Calculated properties

According to r2SCAN meta-GGA, CaCu5-type LaCu5 has a calculated density of 8.13 g/cm3, an E_coh of 4.04 eV/atom and a density of states at the Fermi level of 0.625 per eV per atom. At the r2SCAN+rVV10 level, tetragonal lead bismuth niobate shows a calculated density of 8.47 g/cm3, an energy relative to the most stable decomposition products of 22 meV per atom and an E_coh of 5.55 eV/atom. According to DFT (PBEsol), hexagonal Cu6ZnGe [P-6m2, No. 187] has a calculated density of 9.02 g/cm3, an energy relative to the most stable decomposition products of 1 meV per atom and a density of states at the Fermi level of 0.30 per eV per atom. At the r2SCAN meta-GGA level, monoclinic Ti3O4F [C2/m, No. 12] shows a calculated density of 4.18 g/cm3, an energy relative to the most stable decomposition products of 119 meV per atom and an E_coh of 6.41 eV/atom. According to r2SCAN meta-GGA, monoclinic TiV6Mo3 [P21/m, No. 11] has a calculated density of 7.44 g/cm3, an energy relative to the most stable decomposition products of 29 meV per atom, an E_coh of 5.03 eV/atom and a density of states at the Fermi level of 1.03 per eV per atom. According to r2SCAN+rVV10, HgPo [Fm-3m] has a calculated density of 11.41 g/cm3, an energy relative to the most stable decomposition products of 56 meV per atom, an E_coh of 1.58 eV/atom and a density of states at the Fermi level of 0.60 per eV per atom. When it is measured, the density is 11.1 g/cm³ (halite type). At the r2SCAN meta-GGA level, NiIn7V8O32 [C2/m] shows a calculated density of 4.64 g/cm3, an energy relative to the most stable decomposition products of 24 meV per atom and an E_coh of 5.33 eV/atom. According to r2SCAN+rVV10, monoclinic Cu2Te3 [C2/m, No. 12] has a calculated density of 7.36 g/cm3, an energy relative to the most stable decomposition products of 54 meV per atom, an E_coh of 3.13 eV/atom and a density of states at the Fermi level of 0.38 per eV per atom. According to r2SCAN meta-GGA, Ti3In [P21/m] has a calculated density of 5.86 g/cm3, an E_coh of 4.30 eV/atom and a density of states at the Fermi level of 0.589 per eV per atom. According to r2SCAN+rVV10, tetragonal ZrMoO4 [I41/amd, No. 141] has a calculated density of 6.68 g/cm3, an energy relative to the most stable decomposition products of 115 meV per atom and an E_coh of 6.76 eV/atom. At the r2SCAN meta-GGA level, orthorhombic La3Ni3Sn [Cmcm, No. 63] shows a calculated density of 7.50 g/cm3, an energy relative to the most stable decomposition products of 58 meV per atom, an E_coh of 4.59 eV/atom and a density of states at the Fermi level of 0.68 per eV per atom. According to r2SCAN+U, triclinic Sr8Y3BiCu8Nb4O32 [P1, No. 1] has a calculated density of 6.12 g/cm3 and an energy relative to the most stable decomposition products of 25 meV per atom. According to r2SCAN+rVV10, Sc6Pd7Al16 [Fm-3m] has a calculated density of 5.06 g/cm3, an energy relative to the most stable decomposition products of 3 meV per atom, an E_coh of 4.77 eV/atom and a density of states at the Fermi level of 0.49 per eV per atom. According to r2SCAN+U+rVV10, rhombohedral Cu3MgFe2O8 [R-3m, No. 166] has a calculated density of 5.35 g/cm3, an energy relative to the most stable decomposition products of 20 meV per atom and a density of states at the Fermi level of 0.29 per eV per atom. According to r2SCAN meta-GGA, cubic Pt32B [Pm-3m, No. 221] (non-spin-polarized) has a calculated density of 20.83 g/cm3, an E_coh of 5.71 eV/atom and a density of states at the Fermi level of 1.668 per eV per atom. According to r2SCAN+rVV10, La3MnN5 [I4/mcm] has a calculated density of 6.88 g/cm3, an energy relative to the most stable decomposition products of -9 meV per atom, an E_coh of 5.77 eV/atom and a density of states at the Fermi level of 0.35 per eV per atom. According to r2SCAN meta-GGA, rhombohedral Bi6WO12 [R-3, No. 148] has a calculated density of 9.19 g/cm3, an energy relative to the most stable decomposition products of 13 meV per atom and an E_coh of 4.47 eV/atom. According to r2SCAN meta-GGA, hexagonal Hf5Pb3B [P63/mcm, No. 193] has a calculated density of 13.70 g/cm3, an energy relative to the most stable decomposition products of -25 meV per atom, an E_coh of 5.51 eV/atom and a density of states at the Fermi level of 0.41 per eV per atom. According to r2SCAN+rVV10, tetragonal RbAuSnSe3 [P4cc, No. 103] has a calculated density of 5.88 g/cm3, an energy relative to the most stable decomposition products of -13 meV per atom and an E_coh of 3.36 eV/atom. At the r2SCAN meta-GGA level, trigonal BaCa2O3 [P-3m1, No. 164] shows a calculated density of 4.58 g/cm3, an energy relative to the most stable decomposition products of 89 meV per atom and an E_coh of 5.43 eV/atom. At the r2SCAN meta-GGA level, orthorhombic CdAsP [Pna21, No. 33] shows a calculated density of 4.78 g/cm3, an energy relative to the most stable decomposition products of 26 meV per atom and an E_coh of 2.59 eV/atom. At the r2SCAN+rVV10 level, monoclinic Ag2CdSnSeS3 [Cm, No. 8] shows a calculated density of 5.18 g/cm3, an energy relative to the most stable decomposition products of 23 meV per atom and an E_coh of 3.30 eV/atom. At the r2SCAN meta-GGA level, chalcopyrite BeSiP2 (non-spin-polarized) shows a calculated density of 2.46 g/cm3 and an E_coh of 4.26 eV/atom. At the r2SCAN meta-GGA level, hexagonal Ca3Ag5 [P-62m, No. 189] shows a calculated density of 5.73 g/cm3, an energy relative to the most stable decomposition products of 27 meV per atom, an E_coh of 2.83 eV/atom and a density of states at the Fermi level of 0.34 per eV per atom.